DFT results

Si_2O≡Si dangling bond near the interface in Si(001)/SiO2/HfO2, 0.5 Å into the Si from interface 4, the lower (001) face of Si against SiO2, total charge 0, reaction: Si-H + NH3 → Si-NH2 + H2 / r2SCAN + transition-state theory with a kT/h prefactor (remark: one path at one site in one model; the products have a lower arrangement; not checked against measurements) / base-10 logarithm of the reverse rate constant (s⁻¹) including zero-point energy at 125 °C -0.3 / base-10 logarithm of the reverse rate constant (s⁻¹) including zero-point energy at 400 °C 5.3
the gas-phase dissociative ionization e⁻ + Ru(EtCp)Et → RuEt + EtCp⁺ + 2 e⁻ / B2GP-PLYP-D3(BJ)//ωB97X-D3(BJ) (remark: not checked against measurements; a species has a lower, rearranged form; a ground state's spin is unsure) / thermochemical threshold at 0 K 12.41 eV
solution-phase oxidation by HO2⁻ of the Ge–Si linkage in Ge(SiH3)(OH)2–SiH3 (a cluster mimicking SiGe, with water as solvent), 1 M etchant, +3 explicit H2O, multi-step oxidation / DLPNO-CCSD(T)/CBS//B3LYP-D4 plus ωB97M-V/SMD solvation (remark: this method missed its lab check; no saddle was found, so a constrained structure stands in for it) / Gibbs free energy change at 25 °C from the separated reactants to transition state 1 (Ge-O bond-forming step) 26.5 kJ mol⁻¹
HfO2 (polar orthorhombic, Pca2_1) co-doped with La on 6.25% and Y on 6.25% of cation sites, with charge-compensating vacancies on 3.12% of the O sublattice, zero pressure, single Hf28La2Y2O62 SQS realization, lowest switching path found with all atoms free to move independently, 32 f.u. / GGA-PBEsol (remark: not checked against measurements) / ferroelectric switching energy barrier 9.0 meV per formula unit
clean Cu(111), Hf atom (bonded to 4 Br, and to 3 Cu of the surface) of intact adsorbed HfBr4, adsorption density 1.14 nm⁻² / RPBE ΔSCF on r2SCAN+rVV10 geometries (remark: not checked against measurements; less sure for a transition metal in a compound) / Hf 4f7/2 CLS relative to Hf coordinated to 4 Br in an isolated HfBr4 molecule, with the pre-adsorption surface work function added -3.09 eV
Nd-doped wurtzite AlN with Nd on 16.7% of cation sites, 0 GPa, Al40Nd8N48 quasirandom supercell, single configuration / HSE (remark: this method missed its lab check; 4f levels left out) / calculated E_g (counting any defect levels) 4.09 eV
As in place of one Al atom 5.4 Å below the Al-terminated Al3Ti(110) surface / r2SCAN+rVV10 on rescaled rev-vdW-DF2 geometries (remark: the same calculation in rev-vdW-DF2 missed its lab check on pure metals) / As-on-Al defect formation energy E_f (chemical potentials: gas-phase AsH3 − 3/2 H2 for As, elemental solid for Al) -0.84 eV
bare Mo(110), reaction triazole → C2H2N3* + H* (by C-H scission; triazole = 1,2,4-triazole), 1.12 nm² cell / RPBE//r2SCAN+rVV10 (remark: not checked against measurements) / ΔE_r for forming the adsorbed products from the non-interacting reactants, with the surface annealed -1.66 eV
P21/c monoclinic ZrO2 with cation-site Nb (6.25%) and anion-site N (3.12%), 0 GPa, Zr30Nb2O62N2 quasirandom supercell, single configuration / r²SCAN / mean static k value at fixed strain 21.1 / lowest principal low-frequency permittivity at constant strain, electronic plus ionic 16.8 / intermediate principal static dielectric constant at constant strain 22.7 / maximum principal value of the clamped static dielectric tensor (constant strain) 23.8
tetragonal ZrO2, cobalt interstitial defect / G0W0@r2SCAN + r2SCAN relaxation energies (remark: a lower state may be missing; less sure for a partly filled d or f shell; the host's gap may be too narrow; not converged with the cell's size; not checked against measurements) / (5+/3+) thermodynamic transition level above the valence band edge 1.59 eV / (0/-) thermodynamic transition level above the valence band edge 5.12 eV
amorphous HfO2 with 6.7×10¹⁴ OH/cm², reaction [C4H9S]* + Hf(OtBu)4 → OtBu* + [C4H9S]Hf(OtBu)3 (Hf(OtBu)4 = tetrakis(tert-butoxo)hafnium) at a full inhibitor layer of butanethiol (bound by BuSH + OH* → C4H9S* + H2O; 3.3 per nm²), 1.19 nm² surface unit cell / rev-vdW-DF2//r2SCAN+rVV10 (remark: not checked against measurements; one patch of a glass that a learned potential made) / ΔE_rxn (separated reactants → adsorbed products) -0.34 eV
gas-phase ion-pair formation e⁻ + Si(OEt)4 → Si(OEt)3⁺ + OEt⁻ + e⁻ / B2GP-PLYP-D3(BJ)//ωB97X-D3(BJ) (remark: not checked against measurements) / thermochemical threshold at 0 K 9.42 eV
amorphous In-Zn oxide (In:Zn = 2:1), In atom (bonded to 6 O; 3.79 Å from the defect) at interstitial H (charge +1; as a hydroxyl; nearest metals Zn at 2.3 Å, In at 2.6 Å, In at 2.6 Å, Zn at 2.6 Å and In at 2.9 Å) / r²SCAN (remark: such values missed their lab check, which had only other elements; a learned potential made the glass; the sign means little, as η is near 1) / ¹¹⁵In quadrupolar coupling constant C_Q 126 MHz / EFG asymmetry parameter η 0.90
free pair of neutral fluorine and barium atoms, zero of energy at infinitely separated atoms, lowest electronic state obtained / scalar-relativistic ωB97M-V (remark: not checked against measurements) / interatomic potential energy U(r) at r = 0.5 Å 959.7 eV / interatomic potential energy U(r) at r = 0.6 Å 555.1 eV / interatomic potential energy U(r) at r = 0.7 Å 342.5 eV / interatomic potential energy U(r) at r = 0.8 Å 209.6 eV / interatomic potential energy U(r) at r = 0.9 Å 124.8 eV / interatomic potential energy U(r) at r = 1 Å 73.50 eV
gas-phase reaction Sn(iPr)Cl3 → SnCl3 + iPr / a collision-limit estimate on ωB97M(2)//PBE0-D3(BJ) (remark: not checked against measurements) / log10 of the upper limit to the high-pressure-limit rate constant (s⁻¹) at 200 °C -10.2 / log10 of the upper limit to the high-pressure-limit rate constant (s⁻¹) at 300 °C -4.9 / log10 of the upper limit to the high-pressure-limit rate constant (s⁻¹) at 400 °C -1.2
gaseous SnCl3(NiPr2), name: trichloro(diisopropylamido)tin / PBE0-D3(BJ)//ωB97X-D3(BJ) (remark: not checked against measurements) / vertical ionisation energy (VIE) 8.31 eV / vertical EA 0.57 eV / EA_ad 1.93 eV / anion vertical detachment energy 3.17 eV
low-density non-crystalline SiO2, one N2 molecule, lowest-energy site in one cell, centered 3.19 Å from the nearest atom of the pristine glass, shortest contact N–O 3.18 Å / r2SCAN+rVV10 (remark: not checked against measurements; the glass is a bond-switching model) / energy of solution from the gas phase (negative if energetically favourable) -0.25 eV / ZPE correction to the solution energy 0.02 eV
reaction Si2H6* → 2 SiH3* on Si-terminated C49-TiSi2(021) (axes a < c < b) / r2SCAN+rVV10//rev-vdW-DF2 (remark: the same calculation in rev-vdW-DF2 missed its lab check; the path may rise further; only an estimate, as no saddle converged; further bonds break past the saddle) / intrinsic activation energy of the surface step, from the adsorbed reactant 0.18 eV / transition-state energy referenced to the vapour-phase reactant -0.16 eV
bare Co(0001), aniline adsorbed, 0.84 nm² cell / transition-state theory on r2SCAN+rVV10 / activation energy for molecular desorption from the Arrhenius equation at 250 °C 2.07 eV / log10 of the pre-exponential for desorption of the adsorbed molecule without reaction, in s⁻¹, at 250 °C 18.7 / log10 of the first-order rate constant for molecular desorption in s⁻¹ at 150 °C -6.0 / log10 of the first-order rate constant for molecular desorption in s⁻¹ at 250 °C -1.2 / log10 of the first-order rate constant for molecular desorption in s⁻¹ at 350 °C 2.0 / log10 of the first-order rate constant for molecular desorption in s⁻¹ at 450 °C 4.2
a-InGaZnO4 (cooling rate 270 K/ps), O atom (bonded to 1 Ga and 3 Zn; 2.51 Å from the defect) at interstitial H (charge -1; as H on metal; nearest metals Ga at 1.8 Å, Zn at 1.8 Å, Zn at 2.0 Å, Ga at 2.7 Å and In at 3.5 Å) / LAK on r2SCAN geometries (remark: such values missed their lab check; a learned potential made the glass; usually not the lowest form at this charge) / ¹⁷O quadrupole coupling constant (C_Q) -3.73 MHz
one Ni atom on free-standing monolayer 1H-MoS2 with one S vacancy in the upper face, at 4% biaxial tension, where it lands from below / r2SCAN+rVV10 / Bader charge on the Ni atom 0.43 e / atomic moment of nickel by Hirshfeld analysis 0.00 Bohr magnetons / spin moment of the whole cell (N↑ − N↓) 0 Bohr magnetons / nearest-neighbour Ni–S distance 2.12 angstrom / nearest-neighbour Ni–Mo distance 2.45 angstrom
gas-phase reaction HfCpCl3 + SiF(OH)(OSiH3)2 → Hf(OSiF(OSiH3)2)CpCl2 + HCl, second reactant: a molecular model of a silanol beside a fluoride; surface modeled: silica / transition-state theory with Eckart tunneling on r2SCAN-D4//ωB97X-D3(BJ) (remark: not checked against measurements; overstated, as the saddle lies below the reactants) / log₁₀[k_∞(100 °C)/(cm³ molec⁻¹ s⁻¹)] -17.4 / log₁₀[k_∞(200 °C)/(cm³ molec⁻¹ s⁻¹)] -17.5 / log₁₀[k_∞(300 °C)/(cm³ molec⁻¹ s⁻¹)] -17.5 / log₁₀[k_∞(400 °C)/(cm³ molec⁻¹ s⁻¹)] -17.5
amorphous In-Ga-Zn oxide (In:Ga:Zn = 4:2:3), In atom (bonded to 5 O; 3.78 Å from the defect) at an O vacancy (charge +2; the missing O was bonded to 1 Ga and 2 Zn; nearest metals Zn at 2.0 Å, Ga at 2.1 Å, Zn at 2.3 Å, In at 3.5 Å and Ga at 3.6 Å) / HSE06 on r2SCAN geometries (remark: such values missed their lab check, which had only other elements; a learned potential made the glass; the sign means little, as η is near 1) / ¹¹⁵In quadrupolar coupling constant C_Q -262 MHz
bare W(110), reaction Hf(OtBu)4 → Hf(OtBu)3* + OtBu* (Hf(OtBu)4 = tetrakis(tert-butoxo)hafnium) at a full inhibitor layer of acetic acid (bound by AcOH → C2H3O2* + ½ H2; 7.4 per nm²), 1.48 nm² cell, gas at 10 Pa / transition-state theory on rev-vdW-DF2//r2SCAN+rVV10 (remark: not checked against measurements; a surface atom is drawn up, over an unknown barrier; from a constrained structure, not a true saddle; the inhibitors move aside, over an unknown barrier; with estimated vibrations) / common logarithm of the forward reaction rate coefficient (per second, from the adsorbed state) at 250 °C -70.8